compound & case & method & remark & result \\
\hline
CH3C(CH2)CH3 adsorbed on Mo(110) & - & optB88-vdW//rev-vdW-DF2 & the same calculation in rev-vdW-DF2 missed its lab check & adsorption energy E$_{ads}$ (negative = bound) -1.51 eV; ΔE$_{form}$ (ref. CH$_{4}$(g) and H$_{2}$(g)) 1.76 eV \\
SiMe3(OMe) adsorbed on β-Si3N4(0001) with 6.0 NH2 and 6.0 NH per nm² & molecularly adsorbed at 0.67 per nm² & rev-vdW-DF2//r2SCAN+rVV10 & not checked against measurements & adsorption energy (negative if bound) -0.43 eV \\
SiH3(NiPr2) adsorbed on Ge(100)-(2×1), with one Cl on each dimer atom & coverage 0.78 per nm², intact & ωB97M-V//r2SCAN+rVV10 & not checked against measurements; at best metastable, as a reacted form is lower in r2SCAN+rVV10 & adsorption energy (negative if bound) -0.47 eV \\
WCl$_{6}$ on clean α-Al$_{2}$O$_{3}$(0001) & molecularly adsorbed at 0.73 per nm² & rev-vdW-DF2//r2SCAN+rVV10 & not checked against measurements; at best metastable, as a reacted form is lower in r2SCAN+rVV10 & adsorption energy (negative if bound) -0.91 eV \\
TiI4 on the (0001) face of low-quartz SiO2 bearing 9.7 geminal silanol groups per nm² & undissociated, 0.70 molecules/nm² & rev-vdW-DF2//r2SCAN+rVV10 & the same calculation in r2SCAN+rVV10 missed its lab check & adsorption energy (negative if bound) -0.41 eV \\
AlH3(N(CH3)3) adsorbed on Al/Ni-terminated NiAl(110) precovered with 6.4 Cl per nm² & slab cell with a surface area of 0.94 nm² & optB88-vdW//rev-vdW-DF2 & the same calculation in rev-vdW-DF2 missed its lab check on clean surfaces; the layer rearranges into a higher form than its reference, and a lower one may exist; the search may have missed a lower arrangement of the layer & adsorption energy E$_{ads}$ (negative = bound) -2.68 eV; adsorption energy relative to that on the clean surface (positive = destabilized) -0.85 eV \\
OH adsorbed on Si(100)-(2×1), with one NH2 and one H on each dimer, and every NH2 on the same side of the row & coverage 0.85 per nm², intact & rev-vdW-DF2//r2SCAN+rVV10 & not checked against measurements; a bond of the surface opens & adsorption energy (negative if bound) -3.03 eV \\
(CH3)3CNH2 adsorbed on Ru(0001) precovered with 1.9 (EtCp) per nm² & 1.59 nm² cell & optB88-vdW//rev-vdW-DF2 & the same calculation in rev-vdW-DF2 missed its lab check on clean surfaces & adsorption energy E$_{ads}$ (negative = bound) -1.26 eV \\